* Ba2DyOsO6 [Fm-3m]: r2SCAN electron effective mass 0.76 m_0
* post-perovskite CaPtO3: r2SCAN electron effective mass 1.30 m_0
* monoclinic BaPdF5 [C2/c]: r2SCAN electron effective mass 0.93 m_0
* trigonal K3U2NpO9 [P-3m1]: r2SCAN electron effective mass 22.00 m_0